Simulation summary

* alpha-Ga2O3 in R-3c, Cl on O's site, charge +1, no free-carrier scattering, 1e20 defects/cm³, averaged over directions: HSE06 (partly with r2SCAN force constants) + T-matrix and Boltzmann transport (remark: the same calculation in r2SCAN missed its lab check on dopants that give free carriers; the defect's scattering is probably a little low) lattice thermal conductivity κ_L at 200 K 21.2 W m-1 K-1, lattice thermal conductivity κ_L at 400 K 9.86 W m-1 K-1, lattice thermal conductivity κ_L at 600 K 6.62 W m-1 K-1
* zinc-blende GaSb in F-43m, Ga on Sb's site, in its lowest form at each charge: DD-r2SCAN (remark: not checked against measurements) ΔV_rel (q = -2, E_F = E_V) -8.8 Å³, Ω_rel for q = -2 with E_F at the conduction-band minimum -55.3 Å³, strain derivative of the defect formation energy, dE_f/dε, for biaxial tension in the (001) plane, q = -2, E_F at the VBM 35 meV/%, dE^f/dε under [110] uniaxial tension, charge state -2, E_F = E_V 17 meV/%
* Br/Ge(100)-(2×1) with Br-Ge-Ge-Br dimers, etch step (*Ge)2GeBr2 + HCl(g) → (*Ge)GeBr2Cl + *GeH (HCl breaking the Ge-Ge back bond; once the site has reacted with 1 Br2), supercell cross-section 1.28 nm²: RPBE//r2SCAN+rVV10 (remark: not checked against measurements; includes the strain of a crowded layer; one ligand starts as a bridge to another atom) binding energy of the reactant to the surface (negative if bound) 0.08 eV
* amorphous In-Ga-Zn oxide (In:Ga:Zn = 2:1:2), O atom (bonded to 3 In; to 3 In and 1 Zn without the defect; 3.95 Å from the defect) at an O vacancy (charge +2; the missing O was bonded to 3 In; nearest metals In at 2.3 Å, In at 2.4 Å, In at 2.5 Å, Zn at 3.2 Å and In at 3.4 Å): LAK on r2SCAN geometries (remark: such values missed their lab check; a learned potential made the glass; includes a lasting rearrangement of the glass) ¹⁷O quadrupole coupling C_Q (eQV_zz/h) 3.10 MHz